Calculated properties

At the r2SCAN molecular dynamics level, one impact of a neutral 15 eV He atom on pristine tungsten (100) surface (incident along the normal, on a line that passes 1.21 Å from W at the top and 1.58 Å from W at the top, slab at 0 K) (remark: not checked against measurements; one trajectory, not a mean) shows a kinetic energy of the reflected He of 10.58 eV, a share of its energy that the reflected He keeps of 70.6 %, an exit angle of the reflected He (from the normal) of 10 degrees and a scattering angle of the reflected He (from its incident direction) of 170 degrees.